Computed values

According to r²SCAN+rVV10, the cubic SrTiO$_{3}$ (100) surface (No. 221) has a surface energy of 1.60 J/m².
According to r2SCAN, the cubic Ba$_{4}$Sr$_{3}$LaIr$_{4}$Ta$_{4}$O$_{24}$ (310) surface (No. 215) has a surface energy of 1.09 J/m².
At the r2SCAN level, the cubic Zr$_{3}$Au$_{4}$Sn$_{4}$ (100) surface (No. 215) (remark: may be polar) shows a surface energy of 1.28 J/m².
At the r2SCAN level, the (0001) surface of Hf7N (P63/mmc) shows a surface energy of 1.94 J/m².
At the r2SCAN level, the (010) facet of monoclinic Gd$_{7}$TaV$_{7}$O$_{29}$(BO$_{3}$) (No. 8) shows a surface energy of 0.59 J/m².
According to r2SCAN, the trigonal In$_{2}$MoO$_{6}$ (10$\bar{1}$0) surface (No. 150) has a surface energy of 1.10 J/m².
According to r²SCAN+rVV10, the cubic MgCd$_{3}$S$_{4}$ (210) surface (No. 215) has a surface energy of 0.76 J/m².
At the r²SCAN+rVV10 level, the orthorhombic Sr$_{2}$BiAlS$_{5}$ (011) surface (No. 62) shows a surface energy of 0.42 J/m².
According to r²SCAN+rVV10, the (001) surface of VO2F (P4/n) has a surface energy of 0.20 J/m².
At the r2SCAN level, the orthorhombic La$_{2}$O$_{3}$ (011) surface (No. 60) shows a surface energy of 0.96 J/m².
According to r2SCAN, the cubic Ti$_{15}$W$_{17}$ (100) surface (No. 225) has a surface energy of 2.89 J/m².
At the r²SCAN+rVV10 level, the rhombohedral GaF$_{3}$ (11$\bar{2}$0) surface shows a surface energy of 1.01 J/m².
At the r2SCAN level, the tetragonal Lu$_{5}$Pd$_{2}$Cu$_{2}$ (110) surface (No. 139) shows a surface energy of 1.22 J/m².
At the r²SCAN+rVV10 level, the (110) surface of GaAlN2 (Pmc21) shows a surface energy of 2.34 J/m².
At the r²SCAN+rVV10 level, the tetragonal KLiAgSbS$_{4}$ (100) surface (No. 113) shows a surface energy of 0.37 J/m².
According to r²SCAN+rVV10, the monoclinic PaOI$_{3}$ (001) surface (No. 12) has a surface energy of 0.10 J/m².